DFT results

Compound & Symmetry & Case & Theory & Remark & Result \\
\hline
Sc2InN & P63/mmc, No. 194 & on the lattice of Y2InN & r²SCAN & - & mean distance to the nearest neighbour 2.624 Å; mean distance from the Sc site to its 3 nearest neighbours 2.361 Å \\
AgCdPO4 & I-4 & on the lattice of NaCdPO4 & r²SCAN & - & mean distance to the nearest neighbour 1.740 Å; mean distance from the Ag site to its 4 nearest neighbours 2.321 Å \\
HfNbSi2O7 & C2, No. 5 & on the lattice of HfVSi2O7 & r²SCAN & - & mean distance to the nearest neighbour 1.687 Å; mean distance from the Nb site to its 6 nearest neighbours 2.158 Å \\
PdCuGa2 & P4/mmm, No. 123 & on the lattice of PdCuAl2 & r²SCAN & - & mean distance to the nearest neighbour 2.604 Å; mean distance from the Ga site to its 8 nearest neighbours 2.604 Å \\
RhBiSe & P213, No. 198 & on the lattice of RhSbSe & r²SCAN & - & mean distance to the nearest neighbour 2.557 Å; mean distance from the Bi site to its 4 nearest neighbours 2.670 Å \\
Ag2GeTe3 & Imm2, No. 44 & on the lattice of Ag2SiTe3 & r²SCAN & - & mean distance to the nearest neighbour 2.645 Å; mean distance from the Ge site to its 4 nearest neighbours 2.638 Å \\
Rb2SeCl4IBr & I4mm & +2.4% biaxial strain in the (110) plane, other dimensions held & r²SCAN & - & mean distance to the nearest neighbour 2.774 Å; shortest distance from Se to its first shell of neighbours 2.424 Å; longest distance from Se to its first shell of neighbours 2.779 Å \\
PtNi2Pb & I-4m2 & on the lattice of PtNi2Ga & r²SCAN & - & mean distance to the nearest neighbour 2.585 Å; mean distance from the Pb site to its 12 nearest neighbours 2.608 Å \\
InAl2P2Bi & Cm & on the lattice of InAl2P2Sb & r²SCAN & - & mean distance to the nearest neighbour 2.437 Å; mean distance from the Bi site to its 4 nearest neighbours 2.716 Å \\
HP-Bi2O3 & - & +1.6% biaxial strain in the (0001) plane, other dimensions held & r²SCAN & - & mean distance to the nearest neighbour 2.119 Å; shortest distance from O to its first shell of neighbours 2.114 Å; longest distance from O to its first shell of neighbours 2.406 Å \\
LuMgNO & P4/mmm, No. 123 & on the lattice of LuFeNO & r²SCAN & - & mean distance to the nearest neighbour 2.157 Å; mean distance from the Mg site to its 6 nearest neighbours 2.280 Å \\
Ti3Al5 & P4/mmm & on the lattice of Ti3Pd5 & r²SCAN & - & mean distance to the nearest neighbour 2.706 Å; mean distance from the Al site to its first shell of neighbours 2.824 Å \\
Cu3AlNi2 & P3m1, No. 156 & on the lattice of Ru3AlNi2 & r²SCAN & - & mean distance to the nearest neighbour 2.523 Å; mean distance from the Cu site to its 12 nearest neighbours 2.637 Å \\
CaCdAsH & P63mc, No. 186 & on the lattice of CaCdPH & r²SCAN & - & mean distance to the nearest neighbour 2.190 Å; mean distance from the As site to its 3 nearest neighbours 2.605 Å \\
Au2CuPd2Sn & R3m, No. 160 & on the lattice of Au2CuIn2Sn & PBEsol & doubtful: a control may not isolate what it is meant to, or may not be quite as described & mean distance to the nearest neighbour 2.686 Å; mean distance from the Pd site to its first shell of neighbours 2.801 Å \\
Y4AsSbBi2 & P2/m, No. 10 & on the lattice of Sc4AsSbBi2 & r²SCAN & - & mean distance to the nearest neighbour 2.877 Å; mean distance from the Y site to its 6 nearest neighbours 2.924 Å \\
Hf2Cd & I4/mmm, No. 139 & on the lattice of Hf2Sb & r²SCAN & - & mean distance to the nearest neighbour 3.048 Å; mean distance from the Cd site to its 10 nearest neighbours 3.077 Å \\
AlB2N3 & Cm, No. 8 & -3% uniaxial strain along [100], other dimensions held & r²SCAN+rVV10 & - & mean distance to the nearest neighbour 1.532 Å; shortest distance from Al to its first shell of neighbours 1.820 Å; longest distance from Al to its first shell of neighbours 1.884 Å \\
Mg2Ta2IBr7 & Cm & on the lattice of Mg2V2IBr7 & r²SCAN+D3(BJ) & - & mean distance to the nearest neighbour 2.627 Å; mean distance from the Ta site to its 6 nearest neighbours 2.714 Å \\
VSe2 & Pnma, No. 62 & on the lattice of HfSe2 & PBEsol & - & mean distance to the nearest neighbour 2.609 Å; mean distance from the V site to its 9 nearest neighbours 2.899 Å \\
SnPbSeTe & P63mc, No. 186 & on the lattice of SnCdSeTe & r²SCAN+rVV10 & - & mean distance to the nearest neighbour 2.838 Å; mean distance from the Pb site to its 3 nearest neighbours 2.787 Å \\
Y3Co2Ga & P4/mmm, No. 123 & -2.25% biaxial strain in the (001) plane, other dimensions held & r²SCAN & - & mean distance to the nearest neighbour 2.918 Å; shortest distance from Y to its first shell of neighbours 2.877 Å; longest distance from Y to its first shell of neighbours 3.373 Å \\
Sc3C2 & R-3m, No. 166 & on the lattice of Sc3N2 & r²SCAN & - & mean distance to the nearest neighbour 2.171 Å; mean distance from the C site to its 6 nearest neighbours 2.231 Å \\
Rb2NaHgF6 & Fm-3m, No. 225 & on the lattice of Rb2NaZnF6 & r²SCAN & - & mean distance to the nearest neighbour 2.267 Å; mean distance from the Hg site to its 6 nearest neighbours 2.121 Å \\